DFT results

PBEsol (partly with r2SCAN force constants) + T-matrix run on zincblende gallium phosphide in F-43m, Y dopant on a Ga site, zero net charge (remark: not checked against measurements; from a small supercell, whose images affect the defect strongly) finished: lowest resonance frequency of phonon scattering from scattering phase shifts, sharp and broad resonances alike = 1.7 THz
r2SCAN + T-matrix run on C in Fd-3m, interstitial Fe, charge -2 (remark: not checked against measurements) finished: lowest resonance frequency of phonon scattering from scattering phase shifts, sharp and broad resonances alike = 8.2 THz